Computed values

anatase TiO2, Pt interstitial (Pt(i))
functional: DFT-r2SCAN
Q_Bader(Pt), q = +5: 1.68 e
Q_Bader(Pt), q = +4: 1.53 e
Q_Bader(Pt), q = +2: 0.81 e

alpha-quartz SiO2, Pt incorporated on the Si sublattice (PtSi)
functional: DFT-r2SCAN
remark: this charge state isn't settled
Q_Bader(Pt), q = +1: 1.71 e